First-principles data

Formula, System, Functional, Remark, Initial-state Bader charge of Mo (no core hole) [e], "Mo Bader charge (core-hole state, incl. hole charge) [e]"
adsorbate-free Mo (110) facet, "surface Mo atom (bonded to 10 Mo, and to Si of the adsorbate; 0.1 Å above the adsorbate-free surface's top heavy atom) beside intact adsorbed SiH3, adsorbed at a surface density of 0.89 × 10¹⁴ per cm²", r2SCAN on r2SCAN+rVV10 geometries, "at best metastable, as a reacted form is lower", 0.08, -0.39